Simulation summary

formula  system  method  remark  result
amorphous In-Ga oxide (In:Ga = 3:1)  In atom (bonded to 5 O; to 6 O without the defect; 2.96 Å from the defect) at interstitial H (charge -1; as a hydroxyl; nearest metals In at 2.5 Å, In at 2.5 Å, In at 2.8 Å, In at 3.0 Å and In at 3.1 Å)  r2SCAN meta-GGA  not checked against measurements; a learned potential made the glass; it may ionize in a larger cell; metals trap two of the electrons, and in HSE06 such forms are almost never as stable as charge +1; includes a lasting rearrangement of the glass; without the cell's charged background, about 0.2 eV higher per unit of positive charge; with the core hole its sign may differ  initial-state In 1s binding-energy shift (relative to its element's mean in the defect-free film) 0.30 eV; initial-state In 1s binding-energy shift (relative to the same atom without the defect) 0.24 eV
gaseous RhOCl(PF3)  -  r2SCAN-D4//ωB97X-D3(BJ)  the singlet is spin-contaminated, so the true gap may be twice this  energy of the singlet relative to the triplet 24.8 kJ/mol